Calculated properties

crystal; symmetry; theory; longitudinal e_max [C m⁻²]; maximum longitudinal piezoelectric strain constant [pC/N]; largest shear piezoelectric modulus d [pC/N]; hydrostatic piezoelectric strain coefficient (magnitude) [pC/N]; largest longitudinal open-circuit electric field per unit uniaxial stress [mV m/N]; highest thickness coupling coefficient k_t² [%]
LiYMo3O8; #156; r²SCAN+U and HSE06; 0.23; 2.8; 5.9; 0.9; 17.1; 0.3
BaCoTeO6; #5; r²SCAN+U and HSE06; 0.31; 3.4; 7.2; 0.4; 31.6; 0.4
La3Ge6N11; P4bm; r²SCAN; 1.30; 5.9; 9.7; 6.8; 47.9; 6.5
TbAgTe2; #113; r²SCAN+rVV10 and r²SCAN; 0.33; 4.6; 16.1; 0.0; 28.7; 0.8